First-principles data

crystal & symmetry & method & result \\
\hline
Mg$_{6}$In$_{5}$Sn & No. 65 & DFT-r2SCAN & width of hyperbolic range 0.08 eV; mean interband ε2 from 800 to 2500 nm 24 \\
Y$_{3}$Rh$_{4}$B$_{4}$C$_{3}$ & No. 139 & DFT-r2SCAN & elastic constant (C11) 277 GPa; elastic constant (C12) 154 GPa; elastic constant (C13) 137 GPa; elastic constant (C33) 321 GPa; elastic constant (C44) 46.0 GPa; elastic constant (C66) 141 GPa \\
Fe$_{2}$NiRh$_{5}$ & No. 139 & DFT-r2SCAN & calculated band gap 0.00 eV \\
SrHg4F12 & Im-3 & DFT-HSE06 & calculated band gap 0.00 eV \\
La$_{8}$Al$_{2}$Sn & No. 71 & DFT-r2SCAN & energy of formation -0.30 eV per atom \\
C$_{13}$H$_{18}$N$_{2}$O$_{3}$Sn & No. 2 & r²SCAN+rVV10 & electrons per atom (filled shells, N 2p) 3.3; band centre from the valence band top (filled shells, N 2p) -4.59 eV; electrons per atom (filled shells, H 1s) 0.7; band centre from the valence band top (filled shells, H 1s) -5.79 eV; electrons per atom (filled shells, Sn 5s) 1.1; band centre from the valence band top (filled shells, Sn 5s) -6.82 eV \\
La$_{3}$Pd$_{3}$Ag & No. 12 & DFT-r2SCAN & electrons per atom (filled shells, Ag 4d) 9.8; band centre from the Fermi level (filled shells, Ag 4d) -5.11 eV \\
Sc$_{2}$Mn$_{2}$Sn$_{2}$C & No. 12 & DFT-r2SCAN & shear modulus 38.6 GPa; Young's modulus 99.7 GPa; Poisson ratio 0.29; density 5.97 g/cm³; hydrostatic bulk modulus 77.9 GPa; universal anisotropy index 1.6 \\
Sc$_{6}$Mn$_{2}$Sb & No. 71 & DFT-r2SCAN & states at the Fermi level per eV per atom of its element (Sc 3d) 0.59; states at the Fermi level per eV per atom of its element (Mn 3d) 0.52; states at the Fermi level per eV per atom of its element (Sb 5s) 0.007; states at the Fermi level per eV per atom of its element (Sb 5p) 0.049 \\
CrMn$_{2}$B$_{6}$ & No. 71 & DFT-r2SCAN & mean Bader basin volume (Cr) 8.2 Å³; mean Bader basin volume (Mn) 8.0 Å³; mean Bader basin volume (B) 7.0 Å³ \\
Y2ScRu3 & Cmmm & DFT-r2SCAN & interband ε2 (3 eV) 9.3; interband ε2 (5 eV) 10 \\
BaGeIrO$_{6}$ & No. 149 & DFT-r2SCAN & electron mass (in the ab plane) 1.6 m_e; electron mass (along c) 3.2 m_e \\